Simulation summary

According to r2SCAN+rVV10 shifted to the HSE06 gap, monoclinic Na3Sc2UTe6 in C2/m, monoclinic has a calculated absorption onset relative to the band gap of 0.05 eV, a direct absorption edge (α = 10 μm⁻¹) of 1.42 eV, a direct optical absorption coefficient α at λ = 589 nm of 2.7 per μm and a theoretical maximum power conversion efficiency of a 0.5 μm thick solar cell from direct absorption of 27.8 %.